When Os on Zr's site in monoclinic ZrO2 [P21/c] (charge +1, spin 3/2, about C1 symmetry, nucleus: Zr with 7 O at 2.04 to 2.25 Å, 3.22 Å from the atom with the most spin) is calculated with r²SCAN on HSE06 geometries (remark: not checked against measurements; the sign means little, as η is near 1), the ⁹¹Zr nuclear quadrupole coupling constant (NQCC) is -18.2 MHz.